DFT results

1. amorphous Ga₂O₃ (a-Ga₂O₃), O atom (bonded to 3 Ga; to 4 Ga without the defect; 3.60 Å from the defect) at an O vacancy (charge 0; the missing O was bonded to 4 Ga; nearest metals Ga at 2.0 Å, Ga at 2.1 Å, Ga at 2.3 Å, Ga at 2.3 Å and Ga at 3.1 Å): r2SCAN (remark: such values missed their lab check; a learned potential made the glass) oxygen-17 quadrupolar coupling C_Q 5.00 MHz, electric-field-gradient (EFG) asymmetry η 0.80
2. corundum (Al₂O₃), Mg–Ge complex (Mg(Al)–Ge(Al)), global-minimum configuration found for each charge state: DD-r²SCAN (remark: the pair may not be bound; not checked against measurements) P_min (q = -2, EF at VBM), lowest principal value of the elastic dipole tensor Pij (P > 0 for expansion) 10.8 eV, intermediate principal component of the defect elastic dipole in charge state -2, Fermi energy at the valence-band maximum, positive for a defect that expands the host 37.5 eV, maximum eigenvalue of the elastic dipole tensor Pij for q = -2 and EF = E_VBM (positive = expansive) 42.1 eV